| Crystal | Case | Method | Remark | Infrared intensity per cell of a single line as high as the gain peak [km/mol] |
|---|---|---|---|---|
| Ru(0001) + 1/4 ML O (hcp hollows, 2×2) | gain peak (mostly the C-H stretch of CH2 bonded to C and two Ru) in the infrared difference spectrum (after less before, reacting groups only, field normal to the surface, 20 cm-1 line width) of the step ZnEt2 → ZnEt* + Et*, lateral cell size 1.0 nm² | r2SCAN+rVV10 | not checked against measurements; the product may have lower forms | 2.5 |
| Ir(111) (clean) | gain peak (mostly the scissor of CH2 bonded to two C) in the infrared difference spectrum (after less before, reacting groups only, field normal to the surface, 20 cm-1 line width) of the step Ru(EtCp)2 → C14H17Ru* + H* (Ru(EtCp)2 dissociates at a C-H bond of an ethyl's CH3), lateral cell size 1.0 nm² | r2SCAN+rVV10 | not checked against measurements; the product may have lower forms | 1.6 |